First-principles data

1. H-transfer step from adsorbed CH2NH2 to the Ru(10-11) surface, CH2NH2* → CHNH2* + H*: optB88-vdW//rev-vdW-DF2 (remark: the same calculation in rev-vdW-DF2 missed its lab check) barrier height from the adsorbed reactant to the transition state 0.38 eV
2. the reaction Mo(cyclo[CCHCHCHCH])CpCl2* → MoCpCl2* + cyclo[CCHCHCHCH]* on Mo(110): harmonic transition-state theory on rev-vdW-DF2 (remark: this method missed its lab check on barriers) log10 of the forward rate coefficient in s⁻¹ at 200 °C 2.3, log10 of the forward rate coefficient in s⁻¹ at 300 °C 4.1, log10 of the forward rate coefficient in s⁻¹ at 400 °C 5.4, lg(k_rev/s⁻¹) at 300 °C, site-normalised, unit coverages 8.9
3. iridium in place of an tantalum atom in amorphous Ni50Ta50, mean over sites: RPBE on r2SCAN geometries (remark: not checked against measurements; a learned potential made the glass; only 2 sites gave a value; sites were chosen for an easy hop of the host's atom) solute–vacancy binding energy for an adjacent Ta vacancy (positive = attraction) -0.38 eV, vacancy-mediated migration barrier into an adjacent Ta vacancy 0.88 eV
4. monoclinic ZrO2 (P21/c) alloyed with Ge at 6.25% of the metal sites, clamped to the polar phase's (001) plane at -2% biaxial strain, in its own lowest orientation, one quasi-random Zr30Ge2O64 cell: r2SCAN+rVV10 mean BEC of Ge 4.50 e, mean BEC of Zr 5.29 e, mean BEC of O -2.62 e